Computed values

[PBEsol] polar orthorhombic (Pca21) HfO2, (011) thin film, +2% biaxial misfit strain, collective polarization reversal with the roles of the polar and spacer layers interchanged (remark: the same calculation in r2SCAN+rVV10 missed its lab check; real films switch at far lower fields): ideal coercive field from the steepest point of the switching energy profile, forward = 13.1 MV/cm, intrinsic coercive field from max. dE/dP along the path, backward switching = 13.2 MV/cm
[PBEsol] Hf0.5Zr0.5O2 (polar orthorhombic Pca2₁) doped with La on 6.25% of the cation sublattice and charge-balanced by vacancies on 1.56% of O sites, (001) film with ε_xx = ε_yy = -3% in the film plane, one Hf15Zr15La2O63 SQS supercell, all polar units switched together via the tetragonal phase (remark: the same calculation in r2SCAN+rVV10 missed its lab check; the tetragonal structure is distorted; real films switch at far lower fields): ideal coercive field from the steepest point of the switching energy profile, forward = 19.2 MV/cm, intrinsic coercive field from max. dE/dP along the path, backward switching = 13.3 MV/cm
[r²SCAN] Hf0.5Zr0.5O2 (polar orthorhombic Pca2₁) doped with Ca on 3.12% of the cation sublattice and charge-balanced by vacancies on 1.56% of O sites, ε = -3% (biaxial), (001) film, Zr16Hf15CaO63 SQS supercell, uniform P reversal, spacer and polar layers trading places (remark: the same calculation in r2SCAN+rVV10 missed its lab check; real films switch at far lower fields): ideal coercive field from the steepest point of the switching energy profile, forward = 11.0 MV/cm, intrinsic coercive field from max. dE/dP along the path, backward switching = 10.5 MV/cm
[r2SCAN+rVV10] ZrO2:Sn (Pca2₁, Sn on 25% of cation sites), cell relaxed to zero stress, single Zr24Sn8O64 SQS, all units switched together via the tetragonal structure (remark: this method missed its lab check; real films switch at far lower fields): ideal coercive field from the steepest point of the switching energy profile, forward = 14.6 MV/cm, intrinsic coercive field from max. dE/dP along the path, backward switching = 8.2 MV/cm